* 4H-SiC(0001) with one H per top Si atom, after an uptake of 6.1 HF nm⁻², 0.98 nm² cell: RPBE//r2SCAN+rVV10 (remark: a rebuilt layer, which a real surface needn't reach; on the hexagonally stacked one of this polytype's two terraces; r2SCAN+rVV10 missed its lab check on level shifts) shift of the vacuum level from the unmodified surface (against the potential deep in the slab) 0.58 eV
* (0001)-oriented α-Al$_{2}$O$_{3}$ with 7.3 HF/nm² adsorbed on a previously adsorbate-free surface, 1.37 nm² cell: r2SCAN+rVV10 (remark: a rebuilt layer, which a real surface needn't reach) shift of the vacuum level from the unmodified surface (against the potential deep in the slab) 0.84 eV
* GaN(0001), with NH2 on three in four of the top Ga atoms and NH3 on the rest, after adsorbing 5.7 HF per nm², 1.05 nm² cell: HSE06//r2SCAN+rVV10 (remark: the polar slab has an unscreened field) shift of the vacuum level from the unmodified surface (against the potential deep in the slab) 0.43 eV
* β-Si$_{3}$N$_{4}$ (10$\bar{1}$0) facet taken from the bare state to a loading of 3.0 adsorbed HBr per nm², 1.32 nm² cell: HSE06//r2SCAN+rVV10 (remark: a rebuilt layer, which a real surface needn't reach) shift of the vacuum level from the unmodified surface (against the potential deep in the slab) -0.50 eV
* initially bare GaAs(110), after adsorbing 3.0 Br per nm², 1.35 nm² cell: RPBE//r2SCAN+rVV10 (remark: a rebuilt layer, which a real surface needn't reach; r2SCAN+rVV10 missed its lab check on level shifts) shift of the vacuum level from the unmodified surface (against the potential deep in the slab) 0.76 eV
* SiO$_{2}$(0001) α-quartz surface bearing 9.7 F atoms per square nanometre, after each of 2.1 O atoms per square nanometre was swapped for 2 F atoms, 1.44 nm² cell: HSE06//r2SCAN+rVV10 shift of the vacuum level from the unmodified surface (against the potential deep in the slab) 0.02 eV
* H-terminated Ge(111) (one H per top Ge atom) with 0.8 HCl per nm² adsorbed, 1.25 nm² cell: HSE06//r2SCAN+rVV10 (remark: a rebuilt layer, which a real surface needn't reach; r2SCAN+rVV10 missed its lab check on level shifts) shift of the vacuum level from the unmodified surface (against the potential deep in the slab) 0.54 eV